DFT results

α-cristobalite SiO2(101) with 4.9 single silanols per nm², Hf atom (in C6H20GeHfN3O3; bonded to 3 N and O, and to O of the surface) of the adsorbed product of the step Ge-O-H* + Hf(NMe2)4 → Ge-O-Hf(NMe2)3* + HNMe2 (earlier: GeCl4 binds at O-H and loses Cl as HCl, then H2O replaces the grafted group's Cl with OH, releasing HCl (three times)), coverage 0.61 per nm² by r2SCAN+rVV10 (remark: the product may have lower forms) → shortest bond length Hf-N 2.03 Å, longest bond length Hf-N 2.09 Å, bond length Hf-O 2.03 Å, bond length Hf-O (to the surface) 2.38 Å, height above the adsorbate-free surface's top heavy atom 2.1 Å